{"formula": "BaPd2GeAs", "sg": "I4/mmm", "xc": "PBEsol", "bulk elastic modulus [GPa]": 92}
{"formula": "Sc5Bi4Se", "sg": "I4/mmm", "xc": "MACE-MPA-0 (machine-learned potential)", "bulk elastic modulus [GPa]": 60}
{"formula": "CaYSe2", "sg": "P4/mmm", "xc": "HSE06", "bulk elastic modulus [GPa]": 68}
{"formula": "Cu3VSTe3", "sg": "R3m", "xc": "PBEsol", "bulk elastic modulus [GPa]": 41}
{"formula": "Au3Ag4", "sg": "Immm", "xc": "EAM (force field)", "bulk elastic modulus [GPa]": 129}
{"formula": "Mg2YNi", "sg": "Cmcm", "xc": "SevenNet-l3i5 (machine-learned potential)", "bulk elastic modulus [GPa]": 64}
{"formula": "La3CSb", "sg": "Pm-3m", "xc": "HSE06", "bulk elastic modulus [GPa]": 68}
{"formula": "Zn4SeSTe2", "sg": "I-4", "xc": "Stillinger-Weber (force field)", "bulk elastic modulus [GPa]": 83}